First-principles data

When gaseous AgCl(PMe3) (name: chloro(trimethylphosphine)silver) is calculated with ωB97M-V without VV10//ωB97X-D3(BJ) (remark: not checked against measurements), the rotationally averaged electronic polarisability in the static limit is 16.2 Å³. When gaseous Rh(C2H4) (name: (ethylene)rhodium) is calculated with ωB97M-V without VV10//ωB97X-D3(BJ) (remark: not checked against measurements), the rotationally averaged electronic polarisability in the static limit is 8.65 Å³. When gaseous SnMeCl3 (name: trichloro(methyl)tin) is calculated with ωB97M-V without VV10//ωB97X-D3(BJ) (remark: not checked against measurements), the rotationally averaged electronic polarisability in the static limit is 13.8 Å³. When gaseous Zr(OEt)4 (name: tetraethoxozirconium) is calculated with ωB97M-V without VV10//ωB97X-D3(BJ) (remark: not checked against measurements), the rotationally averaged electronic polarisability in the static limit is 24.3 Å³. We ran ωB97M-V without VV10//ωB97X-D3(BJ) on gaseous Al(CH2tBu)Cl2 (name: dichloro(neopentyl)aluminium) (remark: not checked against measurements) and found that its rotationally averaged electronic polarisability in the static limit is 16.8 Å³. We ran ωB97M-V without VV10//ωB97X-D3(BJ) on gaseous TiPhCl3 (name: trichloro(phenyl)titanium) (remark: not checked against measurements) and found that its rotationally averaged electronic polarisability in the static limit is 22.9 Å³. We ran ωB97M-V without VV10//ωB97X-D3(BJ) on gaseous TeO2 (name: tellurium dioxide) (remark: not checked against measurements) and found that its rotationally averaged electronic polarisability in the static limit is 6.09 Å³. When gaseous AlHPh (name: hydrido(phenyl)aluminium) is calculated with ωB97M-V without VV10//ωB97X-D3(BJ) (remark: not checked against measurements), the rotationally averaged electronic polarisability in the static limit is 16.5 Å³. We ran ωB97M-V without VV10//ωB97X-D3(BJ) on gaseous AlMe2(NEt2) (name: (diethylamido)dimethylaluminium) (remark: not checked against measurements) and found that its rotationally averaged electronic polarisability in the static limit is 16.6 Å³. When gaseous InMeI (name: iodo(methyl)indium) is calculated with ωB97M-V without VV10//ωB97X-D3(BJ) (remark: not checked against measurements), the rotationally averaged electronic polarisability in the static limit is 14.6 Å³. When gaseous SnH(OMe) (name: hydrido(methoxo)tin) is calculated with ωB97M-V without VV10//ωB97X-D3(BJ) (remark: not checked against measurements), the rotationally averaged electronic polarisability in the static limit is 9.20 Å³. When gaseous ZnEt(nPr) (name: ethyl(propyl)zinc) is calculated with ωB97M-V without VV10//ωB97X-D3(BJ) (remark: not checked against measurements), the rotationally averaged electronic polarisability in the static limit is 13.4 Å³. We ran ωB97M-V without VV10//ωB97X-D3(BJ) on gaseous SiMe3(CH2tBu) (name: trimethyl(neopentyl)silane) (remark: not checked against measurements) and found that its rotationally averaged electronic polarisability in the static limit is 18.8 Å³. When gaseous Mo(CO)4(NH3) (name: amminetetracarbonylmolybdenum) is calculated with ωB97M-V without VV10//ωB97X-D3(BJ) (remark: not checked against measurements), the rotationally averaged electronic polarisability in the static limit is 17.9 Å³. We ran ωB97M-V without VV10//ωB97X-D3(BJ) on gaseous YCl2(SMe) (name: dichloro(methanethiolato)yttrium) (remark: not checked against measurements) and found that its rotationally averaged electronic polarisability in the static limit is 15.1 Å³. We ran ωB97M-V without VV10//ωB97X-D3(BJ) on gaseous HfH4 (name: hafnium tetrahydride) (remark: not checked against measurements) and found that its rotationally averaged electronic polarisability in the static limit is 7.09 Å³.